shorted metal-ferroelectric-metal structure of Pca2_1 Hf₀.₅Zr₀.₅O₂(001) with Ti-terminated TiN(111) as top and bottom electrodes, 8 cation planes thick, ordered alloy, rock-salt TiN strained to fit the film, abrupt single-domain model, polarization counted from cubic fluorite, with Zr in place of all the outermost cations at its top interface, at the bottom electrode; r²SCAN+rVV10 (remark: this method missed its lab check; includes any change in the interface's bonding); effective screening length λ_eff 0.043 Å